r²SCAN predicts that an O atom (bonded to 2 Ga and 1 Zn; 3.25 Å from the defect) at interstitial H (charge -1; as a hydroxyl; nearest metals Zn at 2.4 Å, Ga at 2.4 Å, Ga at 2.5 Å, In at 2.7 Å and Zn at 2.7 Å) in amorphous InGaZnO4 quenched at 270 K/ps (remark: such values missed their lab check; a learned potential made the glass; the structure isn't a minimum in HSE06; it may ionize in a larger cell; metals trap two of the electrons, and in HSE06 such forms are almost never as stable as charge +1) has a ¹⁷O quadrupolar coupling constant C_Q of 5.20 MHz and a ηQ of 0.77.